compound; symmetry; case; theory; result
rock-salt ScN; Fm-3m; +1% biaxial strain in the (001) plane; PBEsol; "elastic strain energy 3.205 meV atom⁻¹; half-trace of the in-plane stress tensor (compression negative) 4.481 GPa"
SrAg₂Si₂; I4/mmm, no. 139; (001) biaxial strain, ε = +2%; PET-MAD-S 1.6 (machine-learned potential); "elastic strain energy 5.439 meV atom⁻¹; half-trace of the in-plane stress tensor (compression negative) 2.104 GPa"
In₄Te₂SeS; P3m1, no. 156; (0001) biaxial strain, ε = -1%; PBE+D3(BJ); "elastic strain energy 1.533 meV atom⁻¹; half-trace of the in-plane stress tensor (compression negative) -0.665 GPa"
YGaAl2N4; P-42m; +3.6% shear strain between [110] and [001]; PET-MAD-S 1.6 (machine-learned potential); "elastic strain energy 4.802 meV atom⁻¹; shearing stress (τ) 3.365 GPa"